Calculated properties

crystal	symmetry	method	atomic volume [Å³ per atom]
Ba8Sr5Au4Si2	Immm	PBE	44.5